Within DFT (r2SCAN), Y₄HfZr₂O₁₂ (P1̄, #2) (remark: doubtful) is found to have a hole mass (harmonic mean over directions) of 2.040 m_e. Within DFT (r2SCAN), Ba₈Zn₄N₄SbAs₂P (Cm, #8) (remark: doubtful) is found to have a hole mass (harmonic mean over directions) of 0.305 m_e. Within AM05, Rb₂MgFeH₆ (P3̄m1, #164) (remark: doubtful) is found to have a hole mass (harmonic mean over directions) of 9.219 m_e. Ga₂SiSe (I4̄2d, #122) was studied in hybrid DFT (HSE06), where its hole mass (harmonic mean over directions) equals 0.215 m_e. Within DFT (r2SCAN), Cd₄ZnSe₂S₃ (P1, #1) is found to have a hole mass (harmonic mean over directions) of 0.353 m_e and an energy of mixing from Cd4ZnS5 and Cd4ZnSe5 in the I-4 structure of 3.245 meV/atom. Sr₅S₄Se (C2/m, #12) was studied in r2SCAN+D3(BJ)-ATM, where its hole mass (harmonic mean over directions) equals 0.550 m_e. SnZnHg₂S₄ (P4̄2m, #111) was studied in HISS+SOC, where its hole mass (harmonic mean over directions) equals 0.660 m_e. MgLu₂TiO₆ (R3̄, #148) was studied in DFT (r2SCAN), where its hole mass (harmonic mean over directions) equals 0.995 m_e.